Simulation summary

* orthorhombic AuGdOS in #67: mBEEF maximum local spin moment 6.824 Bohr magnetons